1. Ni$_2$IrZnB (space group P4/mmm, No. 123): r2SCAN zz component of the Ir electric-field-gradient tensor in its principal axis system -27.4 ×10²¹ V/m², electric field gradient asymmetry η at the iridium nucleus 0.00
2. Y3Pt4Si4 (space group Immm): r2SCAN zz component of the Pt electric-field-gradient tensor in its principal axis system -16.4 ×10²¹ V/m², electric field gradient asymmetry η at the platinum nucleus 0.07
3. Ba$_4$Pt$_2$Bi$_5$ (space group P2/m, No. 10): r2SCAN+rVV10 zz component of the Pt electric-field-gradient tensor in its principal axis system 24.3 ×10²¹ V/m², electric field gradient asymmetry η at the platinum nucleus 0.54
4. La$_2$CuAu (space group Amm2, No. 38): r2SCAN zz component of the Au electric-field-gradient tensor in its principal axis system 24.7 ×10²¹ V/m², electric field gradient asymmetry η at the gold nucleus 0.00